When Sc3Ni7P4 [C2/m] is calculated with r²SCAN, the compression modulus is 175 GPa. When CaTa2Ru3 [No. 123] is calculated with r²SCAN, the compression modulus is 152 GPa. We ran r²SCAN on Bi2MoO6 [No. 61] and found that its compression modulus is 50 GPa. We ran r2SCAN+rVV10 on BaAlPbH [P3m1] and found that its compression modulus is 41 GPa.